First-principles data

| formula | symmetry | system | theory | remark | result |
|---|---|---|---|---|---|
| non-crystalline TiO2 with 4.1 surface OH groups per square nanometer | - | reaction BuPO3H2 → O2P(OH)Bu* + H* (by O-H scission; BuPO3H2 = butylphosphonic acid), cell footprint 1.46 nm² | ωB97M-V//r2SCAN+rVV10 | r2SCAN+rVV10 missed its lab check on barriers; one patch of a glass that a learned potential made | Ea from the adsorbed state 0.42 eV; saddle-point energy relative to the isolated reactants -1.76 eV |
| 180° ferroelectric domain wall parallel to (010) in the polar orthorhombic (Pca2_1) phase of HfO2 | - | with the tetragonal pattern reversed and the polar layers in register, which is locally Pbca | HSE06 on r2SCAN+rVV10 geometries | not checked against measurements | domain wall energy -18.3 mJ/m²; wall-migration energy barrier for a single step of the entire wall, with O moving across the cation plane 269.4 mJ/m² |
| 3C-SiC (F-43m) with As on 3.7% of the Si sites (1.8×10²¹ cm⁻³) | - | periodic array of neutral dopants, at the undoped r2SCAN lattice, no spin-orbit coupling | DFT (r2SCAN) | not checked against measurements | ΔEV on doping (host-core aligned) -0.062 eV; valence-band-edge spectral weight after doping 99 %; atom-projected weight of As at the valence band edge EV 0.6 %; EC(doped) − EC(undoped) with the host cores aligned -0.075 eV; spectral weight retained by the conduction band edge 100 %; atom-projected weight of As at the conduction band edge EC 4.6 % |
| the reaction CH3CH2OH* → CH2CH2OH* + H* on Cu(111) | - | - | harmonic transition-state theory on r2SCAN+rVV10//rev-vdW-DF2 | the same calculation in rev-vdW-DF2 missed its lab check on barriers | log10 of the rate constant of the forward reaction in s⁻¹ at 200 °C -1.1; log10 of the rate constant of the forward reaction in s⁻¹ at 300 °C 1.1; log10 of the rate constant of the forward reaction in s⁻¹ at 400 °C 2.7; base-10 logarithm of the per-site reverse rate constant in s⁻¹ at 300 °C and unit coverages 6.5; log10 of the reaction probability per incident gas molecule at 300 °C -9.4 |
| non-crystalline In-Ga oxide of metal composition In:Ga = 1:2 | - | O atom (neighbours Ga at 1.91 Å (which has 5 O), Ga at 1.93 Å (4 O), In at 2.21 Å (6 O), In at 2.35 Å (5 O); 2.06 Å from the defect) at an O vacancy (charge +2; the missing O was bonded to 1 In and 2 Ga; nearest metals In at 1.9 Å, Ga at 2.0 Å, Ga at 2.1 Å, In at 3.3 Å and In at 3.4 Å) | DFT (r2SCAN) | such values missed their lab check; a learned potential made the glass; includes a lasting rearrangement of the glass | ¹⁷O NMR quadrupolar coupling parameter C_Q -3.07 MHz; quadrupolar asymmetry 0.74 |
| EI fragmentation Rh(OH)2 + e⁻ → [OH]⁺ + Rh(OH) + 2e⁻ (gas phase) | - | - | ωB97M-V//ωB97X-D3(BJ) | not checked against measurements | thermochemical threshold at 0 K 16.20 eV |
| CH3C(CH3)NH adsorbed on the Mo(111) surface | - | - | detailed balance with unit sticking on RPBE//rev-vdW-DF2 | the same calculation in rev-vdW-DF2 missed its lab check on binding energies | log10 of the desorption rate constant in s⁻¹ at 200 °C 9.3; log10 of the desorption rate constant in s⁻¹ at 300 °C 10.8; log10 of the desorption rate constant in s⁻¹ at 400 °C 11.8 |
| bixbyite In2O3 | Ia-3 | S on O's site, net spin 0 μB at charge +4 and 1 μB at charge +3, in a metastable form at charge +4 | DD-r2SCAN | the same atoms are lower as another defect; one charge is never the lowest (negative U); one vibration describes it poorly; the host also self-traps holes; from an extrapolated curve; such barriers missed their lab check, and real ones can be far lower | Marcus barrier height for hole trapping at the defect with charge +3 0.28 eV |
| cobalt disilicide (CoSi2) | Fm-3m | aluminum dopant on a silicon site | RPBE | not checked against measurements | formation energy relative to the most stable Al site in the extreme Co-rich limit, where a native defect has zero formation energy 0.00 eV; formation energy relative to the most stable Al site in the extreme Si-rich limit, where a native defect has zero formation energy 0.00 eV; relative formation energy of Al (most stable site = 0) at chemical potentials midway between the two limits 0.00 eV |
| W (110), bare | - | reaction C4H10O3P* + H2 → BuPO3H2 + H* at a full inhibitor layer of butylphosphonic acid (bound by BuPO3H2 → PC4H10O3* + ½ H2; 5.4 per nm²), cell footprint 1.48 nm² | r2SCAN+rVV10 | - | dTS(H–O) of the bond formed in the reaction 1.05 Å; H-H distance at the transition state, for a bond that the reaction breaks 1.41 Å; O-W interatomic distance at the TS geometry (shorter of two bonds broken in the reaction) 2.17 Å; longer of the two scissile O–W bond lengths in the TS geometry 2.45 Å; lower bound on the imaginary frequency of the transition state 180 1/cm; zero-point correction to the activation energy measured from the separated reactants 0.11 eV |
| elementary step *HF → *F + *H on Ir(211) | - | - | RPBE//rev-vdW-DF2 | - | activation energy from the adsorbed reactant 0.38 eV; apparent activation energy relative to the gas-phase reactant 0.35 eV |
| Y-substituted wurtzite AlN (50% cation-site substitution) | - | 0 GPa, Al24Y24N48 quasirandom supercell, single configuration | DFT-PBEsol | the same calculation in HSE06 missed its lab check | calculated band gap (counting any defect levels) 2.24 eV |
| gas-phase reaction Sn(hmds)2 + H2O → Sn(hmds)(OH) + SiMe3(NHSiMe3) | - | hmds: bis(trimethylsilyl)amido | ωB97M(2)//PBE0-D3(BJ) | not checked against measurements | enthalpy of reaction at 298 K -31.7 kJ/mol |
| gas-phase ion-pair formation e⁻ + CoCl(tmeda) → CoCl⁻ + tmeda⁺ + e⁻ | - | tmeda: tetramethylethylenediamine | r2SCAN-D4//ωB97X-D3(BJ) | not checked against measurements | thermochemical threshold at 0 K 7.37 eV |
| Al-site Zn at the [001] symmetric tilt Σ5 (210) boundary in the L1₂ intermetallic Al3Sc | - | 1 solute atom per 1.12 nm² | DFT (r2SCAN) | not checked against measurements | E_seg at the most stable segregation site, relative to a substitutional site in bulk Al3Sc (negative if bound) -0.31 eV |
| bare TiN(100) | - | MoCl5 adsorbed on a full inhibitor layer of thiophene (bound by thiophene → C4H3S* + ½ H2; 3.9 per nm²), less one molecule per cell,, 1.78 nm² cell | optB88-vdW//r2SCAN+rVV10 | not checked against measurements; its electronic state is in doubt | adsorption energy of the intact molecule, negative when bound -3.58 eV |
| reaction Al(C2H5)2(dmap)* → Al(C2H5)2* + dmap* on Al/Ni-terminated NiAl(110) | - | dmap: 1-dimethylamino-2-propoxide | harmonic transition-state theory on rev-vdW-DF2 | this method missed its lab check on barriers | log10 of the rate constant of the forward reaction in s⁻¹ at 200 °C 4.7; log10 of the rate constant of the forward reaction in s⁻¹ at 300 °C 6.2; log10 of the rate constant of the forward reaction in s⁻¹ at 400 °C 7.3; base-10 logarithm of the per-site reverse rate constant in s⁻¹ at 300 °C and unit coverages 8.4; log10 of the reaction probability per incident gas molecule at 300 °C 0.0 |
| otherwise H-covered Si(001)-2×1 | - | reaction CH3* + H* → CH4(g) (recombinative desorption) at the two atoms of one dimer (Ge-CH3 and Ge-H), 2.36 nm² cell | transition-state theory on r2SCAN+rVV10 | this method missed its lab check on barriers | log10 of the rate constant in s⁻¹ at 400 °C -4.6; log10 of the rate constant in s⁻¹ at 600 °C -0.4; log10 of the rate constant in s⁻¹ at 800 °C 2.2; log10 of the rate constant in s⁻¹ at 1000 °C 4.0 |
| non-crystalline In-Ga oxide of metal composition In:Ga = 1:5 | - | O atom (bonded to 3 Ga at 1.81 to 1.95 Å), quenched, defect-free, sample ID 2 | r2SCAN with semicore states | such values missed their lab check; a learned potential made the glass | ¹⁷O NMR quadrupolar coupling parameter C_Q 6.22 MHz |
| ethylenediamine-mediated hydrolysis of the organosilicate low-k model compound Si(CH3)(OH)2–OSiH3 at its Si–O bond in aqueous medium | - | explicit solvation by 3 further H2O, 1 mol dm⁻³ etchant, by an associative mechanism | PBE0-D3(BJ)/SMD//B3LYP-D4 | this method missed its lab check; the change with temperature is unreliable | per-bond log10 TST rate (rate in s⁻¹) for 1 M etchant at T = 80 °C 2.2 |
| Ru(acac)2(CO)2 adsorbed on Ru(0001) | - | acac: acetylacetonate | rev-vdW-DF2 | - | nearest-neighbour distance from adsorbate Ru to surface Ru 2.90 Å; nearest surface Ru distance from adsorbate O 2.08 Å; nearest surface Ru distance from adsorbate C 1.91 Å; nearest surface Ru distance from adsorbate H 1.86 Å; longest C-C bond length in the adsorbate 1.51 Å; longest Ru-O bond length in the adsorbate 2.15 Å |
| free-standing (001) slab of polar orthorhombic (Pca21) HfO2 with 6 cation layers | - | polarization along c, 1×2 surface cell, positive and negative polar surfaces bearing 2 OH⁻ and 2 H⁺ respectively, Nd-doped (2 on Hf sites, with 1 O vacancy, per 52 Å² cell), dopants in the surface cation layer on the positive side | r2SCAN on r2SCAN+rVV10 geometries | not checked against measurements | solution energy (taking up hexagonal Nd2O3 and giving off monoclinic HfO2) -0.674 eV per Nd |
| wurtzite AlN with 16.7% Ca and 16.7% Ge on the cation sublattice | - | 0 GPa, Al32Ca8Ge8N48 quasirandom supercell, single configuration | r2SCAN+rVV10 | - | average QTAIM atomic charge of Al 2.49 e; average QTAIM atomic charge of Ca 1.43 e; average QTAIM atomic charge of Ge 2.03 e; average QTAIM atomic charge of N -2.24 e |
| platinum (Pt) | Fm-3m | unsupported nanowire of diameter 1.48 nm with its axis along [100], made, periodic cell containing 45 atoms | DFT-PBEsol | - | bond deficit of the ideal cut normalised to the bulk bond count (r_cut = 3.32 Å) 19 %; fraction of undercoordinated atoms in the ideal bulk-cut structure 53 % |
| amorphous 3:1:1 indium-gallium-zinc oxide | - | In atom (bonded to 5 O; 3.03 Å from the defect) at interstitial H (charge +1; as a hydroxyl; nearest metals In at 2.6 Å, In at 2.7 Å, In at 2.8 Å, Ga at 2.8 Å and In at 3.0 Å) | LAK on r2SCAN geometries | such values missed their lab check, which had only other elements; a learned potential made the glass | indium-115 quadrupolar coupling C_Q -186 MHz |
| dissociative ionization of gaseous C2H5Cl into C2H5 + Cl⁺ + 2 e⁻ by electron impact | - | parent molecule: chloroethane | PBE0-D3(BJ)//ωB97X-D3(BJ) | - | thermochemical threshold at 0 K 16.51 eV |
| ZrSiO4 | I41/amd | As on Si's site, with the pure elements as reservoirs | rev-vdW-DF2 with HSE06 band edges | not checked against measurements | midgap formation energy 5.79 eV; defect charge state q (EF at midgap) 1 e |
| TaN | P-6m2 | free-standing 0.72 nm thick (0001) film, 5 atomic layers, both faces Ta-terminated, with 6.7 Cl atoms/nm² adsorbed in an ordered layer on the top face, 300 K, current along [11-20] | DFT (r2SCAN) | not checked against measurements; a slightly lower magnetic state may exist; the adsorbed atoms are so close that they probably repel and overlap; for the clean film: magnetic here, unlike the bulk, perhaps spuriously; for the clean film: functionals differ widely on its moments; for the clean film: not relaxed again in its lowest spin state; for the clean film: another spin state competes | ballistic conductance normalised by that of the bare film for the same transport direction 0.759 |
| wurtzite gallium nitride | - | iridium dopant on a gallium site, μ_tot(q = +1) = 1 μB, μ_tot(q = 0) = 2 μB | DFT (r2SCAN) | such values missed their lab check | FWHM at 0 K of the luminescence from hole capture by a centre of charge 0 0.34 eV |
| Sr2Pd | Pnma | r2SCAN structure, axes b < a < c | r2SCAN+SOC + Boltzmann transport with a constant mean free path | the same calculation in r2SCAN missed its lab check | apparent charge-carrier density from the modulus of the mean Hall constant at 295 K 0.632 ×10²² cm⁻³; Hall-effect mobility at 295 K per nm of carrier mean free path 2.30 cm2/V·s |
| cleavage of the Si–C bond in Si(OSiH3)3-CH3, a molecular model of low-k organosilicate glass, by aqueous HF + H3O⁺ | - | 3 more waters included explicitly, 1 mol dm⁻³ etchant with its components already associated, proceeds associatively | r2SCAN-D4/SMD//B3LYP-D4 | this method missed its lab check; the change with temperature is unreliable | base-10 logarithm of the per-bond Eyring rate in s⁻¹ at 80 °C and a pre-associated etchant concentration of 1 mol L⁻¹ -13.1 |
| wet-chemical oxidation of the Ge-H bond in a GeH(SiH3)F-H cluster representing SiGe by aqueous HO2⁻ | - | with 3 extra water molecules treated explicitly, 1 mol L⁻¹ etchant, oxidation via a multistep mechanism | PBE0-D3(BJ)/SMD//B3LYP-D4 | this method missed its lab check | complexation free energy at 25 °C (reactant complex minus separated reactants) 18.6 kJ/mol; ΔGIM relative to the sum of the isolated reactants (adduct intermediate, T = 25 °C) -13.4 kJ/mol; G_rel of TS2 (H–O formation + Ge–H scission + O–O scission + H transfer, 25 °C, zero at isolated reactants) 87.9 kJ/mol; Gibbs free energy change from the separated reactants to the product complex at 25 °C -378.3 kJ/mol |